r²SCAN+rVV10 run on scandium-doped HfO2, antipolar orthorhombic phase (Pbca), 12.5% of cation sites doped, 3.12% of oxygen sites vacant as compensation, epitaxial constraint: polar phase (001), biaxial strain 0%, orientation of lowest energy for this phase, 1 SQS, Hf28Sc4O62 finished: average QTAIM atomic charge of Sc = 2.13 e, average QTAIM atomic charge of Hf = 2.72 e, average QTAIM atomic charge of O = -1.37 e
r²SCAN+rVV10 run on scandium-doped ZrO2, antipolar orthorhombic phase (Pbca), 12.5% of cation sites doped, 3.12% of oxygen sites vacant as compensation, epitaxial constraint: polar phase (111), biaxial strain -2%, orientation of lowest energy for this phase, 1 SQS, Zr28Sc4O62 finished: average QTAIM atomic charge of Sc = 2.12 e, average QTAIM atomic charge of Zr = 2.68 e, average QTAIM atomic charge of O = -1.35 e